First-principles data

Within r2SCAN+rVV10 with HSE06 band edges, a hexagonal MoTe$_2$(0001)/trigonal MgCl$_2$(0001) junction is found to have a valence band offset ΔE$_v$ (positive if lower in MgCl$_2$) of 3.89 eV and a conduction band offset ΔE$_c$ (positive if lower in MgCl$_2$) of -1.90 eV.
Within r2SCAN+rVV10, hexagonal WC(10$\bar{1}$0) on cubic NdTe(100) is found to have a separation work of 2.49 J m-2, a shortest interatomic distance across the interface of 2.55 Å and a contact potential of 2.41 eV.
Cd$_2$SeTe(110) covered by Hf was studied in r2SCAN with HSE06 band edges (remark: this method failed a lab check: a barrier's change between two contacts on one III–V crystal; this method failed a lab check: a barrier's change between two nitrides or other such compounds on Si or Ge), where its Schottky barrier to the conduction band equals -0.271 eV and its Schottky barrier to the valence band equals 1.37 eV.
tetragonal MgTa$_2$O$_6$(100) on cubic GaN(110) was studied in r2SCAN+rVV10, where its separation work equals 3.30 J m-2, its shortest interatomic distance across the interface equals 1.86 Å and its interface dipole Δ equals 0.721 eV.
Within r2SCAN+rVV10, trigonal CaI$_2$(0001) on hexagonal ZnO(11$\bar{2}$0) is found to have a separation work of 0.320 J m-2, a shortest interatomic distance across the interface of 3.02 Å and an interface dipole Δ of -0.711 eV.
Within r2SCAN+rVV10 with HSE06 band edges, hexagonal Ti(10$\bar{1}$0) deposited on orthorhombic Rb$_2$ZnCl$_4$(011) (remark: this method failed a lab check: a barrier's change between two metals on one substrate) is found to have a Schottky barrier to the conduction band of 0.693 eV and a Schottky barrier to the valence band of 5.27 eV.
rhombohedral LaCuO$_3$(01$\bar{1}$2) on cubic Yb(100) was studied in r2SCAN+rVV10, where its separation work equals 6.88 J m-2 and its shortest interatomic distance across the interface equals 2.14 Å.
Within r²SCAN, the a-Ti$_2$Y$_2$O$_7$/4H-SiC interface (remark: a learned potential made the glass) is found to have a volumetric mass density of the gate dielectric of 4.33 g cm⁻³ and an electronic dielectric constant of the gate insulator of 4.19.
hexagonal TiB$_2$(0001) on hexagonal AlN(11$\bar{2}$0), fit 4 was studied in r2SCAN+rVV10 (remark: this method failed a lab check: work of separation), where its separation work equals 3.06 J m-2.
cubic MgSe(100) on monoclinic La$_2$Si$_2$O$_7$(011) was studied in r2SCAN+rVV10, where its separation work equals 0.715 J m-2, its shortest interatomic distance across the interface equals 2.00 Å and its interface dipole Δ equals 3.29 eV.
Within r2SCAN+rVV10, tetragonal Ba$_2$Nb$_5$O$_9$(001) on cubic NaBr(100) (remark: this method failed a lab check: work of separation) is found to have a separation work of 0.996 J m-2.
Within r2SCAN+rVV10, F-43m ZnS(110) on Pnma GeSe(001) is found to have a separation work of 0.387 J m-2, a shortest interatomic distance across the interface of 2.67 Å and an interface dipole Δ of 0.704 eV.
Pnma LaCrO3(100) on Pnma NdGaO3(001) was studied in r2SCAN+rVV10 with HSE06 band edges (remark: 4f levels left out), where its valence band offset ΔE$_v$ (positive if lower in NdGaO$_3$) equals 0.921 eV and its conduction band offset ΔE$_c$ (positive if lower in NdGaO$_3$) equals -0.347 eV.
KLaO$_2$ (space group #194) was studied in r²SCAN, where its ΔE$_f$ equals -2.86 eV atom⁻¹.
Within r2SCAN+rVV10, tetragonal LaOCl(001) on cubic SrS(100), fit 2 is found to have a separation work of 0.274 J m-2, a shortest interatomic distance across the interface of 3.22 Å and an interface dipole Δ of 0.126 eV.
trigonal HfS$_2$(0001) on monoclinic Nb$_2$O$_5$(001) was studied in r2SCAN+rVV10, where its separation work equals 0.223 J m-2, its shortest interatomic distance across the interface equals 2.19 Å and its interface dipole Δ equals 0.136 eV.
Within r2SCAN+rVV10, hexagonal Ti$_3$AlC$_2$(0001) on orthorhombic AlGaN$_2$(010) [wurtzite (10-10)], fit 4 (remark: this method failed a lab check: work of separation) is found to have a separation work of 3.39 J m-2.
Ti$_{15}$C$_8$ (space group #8) was studied in r²SCAN, where its ΔE$_f$ equals -0.75 eV atom⁻¹.
Within r2SCAN+rVV10, orthorhombic ScSi(001) on hexagonal AlN(11$\bar{2}$0), fit 2 (remark: this method failed a lab check: work of separation) is found to have a separation work of 2.03 J m-2.
Within r2SCAN+rVV10, cubic LiCl(100) on tetragonal HfO$_2$(100), fit 3 is found to have a separation work of 1.17 J m-2, a shortest interatomic distance across the interface of 1.96 Å and an interface dipole Δ of 1.01 eV.
Within r²SCAN, TiTaC (space group #62) is found to have a G of 140 GPa and a Young's modulus of elasticity of 347 GPa.
Within r2SCAN+rVV10 with HSE06 band edges, F-43m CuBr(110) on Pnma LaRhO3(100), fit 2 is found to have a valence band offset ΔE$_v$ (positive if lower in LaRhO$_3$) of -1.15 eV and a conduction band offset ΔE$_c$ (positive if lower in LaRhO$_3$) of -1.11 eV.
ScTi3V4W4B8C4 (space group Amm2) was studied in r²SCAN, where its ΔE$_f$ equals -0.74 eV atom⁻¹.
a rhombohedral Al$_2$O$_3$(01$\bar{1}$2)/hexagonal AlN(10$\bar{1}$0) junction was studied in r2SCAN+rVV10 with HSE06 band edges, where its valence band offset ΔE$_v$ (positive if lower in AlN) equals -1.45 eV and its conduction band offset ΔE$_c$ (positive if lower in AlN) equals 1.10 eV.